Calculated properties

Formula; Space group; Method; Density of states within about 0.4 eV of the Fermi level [states/eV per atom]; Shear modulus (Hill average) [GPa]; Young's modulus (Hill average) [GPa]; Highest zone-centre vibration of the computed cell [cm⁻¹]; Energy of mixing from ScCuAlSn and ScCuAlIn in the Pmmm structure [meV/atom]; Poisson's ratio (Hill average)
Sc4Cu4Al4InSn3; Immm; DFT (PBEsol); 0.398; 59.43; 147.1; 335.0; -4.532; 0.238